Computed values

Compound	Space group	System	Theory	Remark	Result	measured
rhombohedral BCd2Cl2O3Rb	R32	-	r²SCAN	-	volume 25.5 Å³ per atom	-
triclinic BiBr3CdCl3Rb	P1	-	SOGGA	-	lowest optical phonon at the zone centre (negative if imaginary) 25.09 cm⁻¹	-
trigonal S5TeZr3	P3m1	+1.5% uniaxial deformation along [11-20]	LDA	-	density of states within about 0.2 eV of the Fermi level 0.208 states/eV per atom; energy relative to the unstrained cell 1.664 meV/atom; uniaxial stress, positive in tension 1.593 GPa	-
AgAlGeSe4	I-4	-	HSE06	-	calculated band gap 2.41 eV	AgAlGeSe4 (phase not stated): band gap = 2.02 eV
In2Al3As5	R3m	-	PBEsol	doubtful	mean electronic relative permittivity 11.37; mean lattice thermal conductivity at 300 K 17.48 W/(m K); lattice thermal conductivity across the c axis at 300 K 20.91 W/(m K); lattice thermal conductivity along the c axis at 300 K 10.63 W/(m K); mean lattice thermal conductivity at 300 K with a single isotope of each element 17.50 W/(m K); long-wavelength refractive index (mean over directions) 3.371	-
rhombohedral AlNaS2	R-3m	-	SCAN	-	calculated band gap 3.11 eV	-
orthorhombic Ca2S5SeSn4	Cmmm	-	rev-vdW-DF2	-	hole mass (harmonic mean over directions) 0.233 m_e	-
Ra2LuBiO6	Fm-3m	-	LDA	-	volume 15.5 Å³ per atom	-